Computed values

r2SCAN run on hexagonal Sn3Tb5Li in P63/mcm, Mössbauer signal from 119Sn nuclei finished: isomer shift (IS) at the Sn site relative to CaSnO3 or SnO2 = 1.77 mm/s, nuclear quadrupole splitting of Sn = 0.31 mm/s, tin electric field gradient (V_zz) = -3.76 ×10²¹ V/m², electric field gradient asymmetry η at the tin nucleus = 0.11
r2SCAN+rVV10 run on triclinic SnRb4SiSe6 in P1, Mössbauer signal from 119Sn nuclei finished: isomer shift (IS) at the Sn site relative to CaSnO3 or SnO2 = 1.49 mm/s, nuclear quadrupole splitting of Sn = 1.12 mm/s, tin electric field gradient (V_zz) = -12.1 ×10²¹ V/m², electric field gradient asymmetry η at the tin nucleus = 0.84
r2SCAN run on orthorhombic Sn2CuCa in Cmcm, Mössbauer signal from 119Sn nuclei finished: isomer shift (IS) at the Sn site relative to CaSnO3 or SnO2 = 2.22 mm/s, nuclear quadrupole splitting of Sn = -1.09 mm/s, tin electric field gradient (V_zz) = 12.2 ×10²¹ V/m², electric field gradient asymmetry η at the tin nucleus = 0.67
r2SCAN run on YIn2Sn in I-4m2, 119Sn Mössbauer spectrum finished: isomer shift (IS) at the Sn site relative to CaSnO3 or SnO2 = 2.13 mm/s, nuclear quadrupole splitting of Sn = 0.65 mm/s, tin electric field gradient (V_zz) = -7.86 ×10²¹ V/m², electric field gradient asymmetry η at the tin nucleus = 0.00
r2SCAN+rVV10 run on tetragonal Bi4SnLa5 in I4/m, Mössbauer signal from 119Sn nuclei finished: isomer shift (IS) at the Sn site relative to CaSnO3 or SnO2 = 2.08 mm/s, nuclear quadrupole splitting of Sn = -0.36 mm/s, tin electric field gradient (V_zz) = 4.38 ×10²¹ V/m², electric field gradient asymmetry η at the tin nucleus = 0.00
r2SCAN+rVV10 run on orthorhombic NaSnHPO4F in Pnma, Mössbauer signal from 119Sn nuclei finished: isomer shift (IS) at the Sn site relative to CaSnO3 or SnO2 = 3.15 mm/s, nuclear quadrupole splitting of Sn = 2.29 mm/s, tin electric field gradient (V_zz) = -27.6 ×10²¹ V/m², electric field gradient asymmetry η at the tin nucleus = 0.03
r2SCAN run on tetragonal Sn2Mg2Y in P4/mmm, Mössbauer signal from 119Sn nuclei finished: isomer shift (IS) at the Sn site relative to CaSnO3 or SnO2 = 1.96 mm/s, nuclear quadrupole splitting of Sn = -0.88 mm/s, tin electric field gradient (V_zz) = 10.6 ×10²¹ V/m², electric field gradient asymmetry η at the tin nucleus = 0.00
r2SCAN run on tetragonal SnAu4Sc5 in P4/mmm, Mössbauer signal from 119Sn nuclei finished: isomer shift (IS) at the Sn site relative to CaSnO3 or SnO2 = 2.01 mm/s, nuclear quadrupole splitting of Sn = 1.18 mm/s, tin electric field gradient (V_zz) = -14.2 ×10²¹ V/m², electric field gradient asymmetry η at the tin nucleus = 0.00
r2SCAN run on tetragonal magnesium tin nitride (MgSnN2) in I-42d, Mössbauer signal from 119Sn nuclei finished: isomer shift (IS) at the Sn site relative to CaSnO3 or SnO2 = 0.93 mm/s, nuclear quadrupole splitting of Sn = 0.12 mm/s, tin electric field gradient (V_zz) = -1.44 ×10²¹ V/m², electric field gradient asymmetry η at the tin nucleus = 0.00
r2SCAN+rVV10 run on orthorhombic SnTl2LiI5 in Cmc21, Mössbauer signal from 119Sn nuclei finished: isomer shift (IS) at the Sn site relative to CaSnO3 or SnO2 = 4.03 mm/s, nuclear quadrupole splitting of Sn = 0.24 mm/s, tin electric field gradient (V_zz) = -2.85 ×10²¹ V/m², electric field gradient asymmetry η at the tin nucleus = 0.45
r2SCAN run on monoclinic SnNb6Ti2 in C2/m, Mössbauer signal from 119Sn nuclei finished: isomer shift (IS) at the Sn site relative to CaSnO3 or SnO2 = 1.47 mm/s, nuclear quadrupole splitting of Sn = -0.24 mm/s, tin electric field gradient (V_zz) = 2.71 ×10²¹ V/m², electric field gradient asymmetry η at the tin nucleus = 0.54
r2SCAN run on monoclinic VSn2F6 in C2/c, Mössbauer signal from 119Sn nuclei finished: isomer shift (IS) at the Sn site relative to CaSnO3 or SnO2 = 3.65 mm/s, nuclear quadrupole splitting of Sn = 1.83 mm/s, tin electric field gradient (V_zz) = -21.8 ×10²¹ V/m², electric field gradient asymmetry η at the tin nucleus = 0.28
r2SCAN run on triclinic SnNiF4 in P-1, Mössbauer signal from 119Sn nuclei finished: isomer shift (IS) at the Sn site relative to CaSnO3 or SnO2 = 3.84 mm/s, nuclear quadrupole splitting of Sn = 1.54 mm/s, tin electric field gradient (V_zz) = -18.4 ×10²¹ V/m², electric field gradient asymmetry η at the tin nucleus = 0.28
r2SCAN run on tetragonal SnAl4Au3Y2 in P-4m2, Mössbauer signal from 119Sn nuclei finished: isomer shift (IS) at the Sn site relative to CaSnO3 or SnO2 = 1.79 mm/s, nuclear quadrupole splitting of Sn = 1.16 mm/s, tin electric field gradient (V_zz) = -13.9 ×10²¹ V/m², electric field gradient asymmetry η at the tin nucleus = 0.00
r2SCAN+rVV10 run on Ca2MnSnCl8 in P2/m, 119Sn Mössbauer spectrum finished: isomer shift (IS) at the Sn site relative to CaSnO3 or SnO2 = 4.40 mm/s, nuclear quadrupole splitting of Sn = -0.29 mm/s, tin electric field gradient (V_zz) = 3.38 ×10²¹ V/m², electric field gradient asymmetry η at the tin nucleus = 0.36
r2SCAN run on orthorhombic Sn2InRu in Cmcm, Mössbauer signal from 119Sn nuclei finished: isomer shift (IS) at the Sn site relative to CaSnO3 or SnO2 = 1.88 mm/s, nuclear quadrupole splitting of Sn = -0.76 mm/s, tin electric field gradient (V_zz) = 8.90 ×10²¹ V/m², electric field gradient asymmetry η at the tin nucleus = 0.40
r2SCAN+rVV10 run on trigonal SnCr2Rb3Br9 in P-3m1, Mössbauer signal from 119Sn nuclei finished: isomer shift (IS) at the Sn site relative to CaSnO3 or SnO2 = 3.98 mm/s, nuclear quadrupole splitting of Sn = 0.11 mm/s, tin electric field gradient (V_zz) = -1.27 ×10²¹ V/m², electric field gradient asymmetry η at the tin nucleus = 0.00
r2SCAN run on orthorhombic SnPd8Ge2 in Immm, Mössbauer signal from 119Sn nuclei finished: isomer shift (IS) at the Sn site relative to CaSnO3 or SnO2 = 1.49 mm/s, nuclear quadrupole splitting of Sn = 0.34 mm/s, tin electric field gradient (V_zz) = -3.73 ×10²¹ V/m², electric field gradient asymmetry η at the tin nucleus = 0.75
r2SCAN+rVV10 run on monoclinic SnLi2Cs2I6 in C2/m, Mössbauer signal from 119Sn nuclei finished: isomer shift (IS) at the Sn site relative to CaSnO3 or SnO2 = 4.07 mm/s, nuclear quadrupole splitting of Sn = -0.29 mm/s, tin electric field gradient (V_zz) = 3.42 ×10²¹ V/m², electric field gradient asymmetry η at the tin nucleus = 0.35
r2SCAN run on cubic SnAg4Sr in F-43m, Mössbauer signal from 119Sn nuclei finished: isomer shift (IS) at the Sn site relative to CaSnO3 or SnO2 = 2.16 mm/s, nuclear quadrupole splitting of Sn = 0.00 mm/s
r2SCAN run on Rh2ZnSn2 in P4/mbm, 119Sn Mössbauer spectrum finished: isomer shift (IS) at the Sn site relative to CaSnO3 or SnO2 = 1.55 mm/s, nuclear quadrupole splitting of Sn = -0.97 mm/s, tin electric field gradient (V_zz) = 11.5 ×10²¹ V/m², electric field gradient asymmetry η at the tin nucleus = 0.26
r2SCAN run on tetragonal SnPd6Sb in P4/mmm, Mössbauer signal from 119Sn nuclei finished: isomer shift (IS) at the Sn site relative to CaSnO3 or SnO2 = 1.69 mm/s, nuclear quadrupole splitting of Sn = 0.11 mm/s, tin electric field gradient (V_zz) = -1.29 ×10²¹ V/m², electric field gradient asymmetry η at the tin nucleus = 0.00
r2SCAN run on rhombohedral SnGa3In3 in R-3, Mössbauer signal from 119Sn nuclei finished: isomer shift (IS) at the Sn site relative to CaSnO3 or SnO2 = 2.54 mm/s, nuclear quadrupole splitting of Sn = 0.06 mm/s
r2SCAN run on tetragonal Sn2Ni2Ca in I4/mmm, Mössbauer signal from 119Sn nuclei finished: isomer shift (IS) at the Sn site relative to CaSnO3 or SnO2 = 1.81 mm/s, nuclear quadrupole splitting of Sn = -1.02 mm/s, tin electric field gradient (V_zz) = 12.3 ×10²¹ V/m², electric field gradient asymmetry η at the tin nucleus = 0.00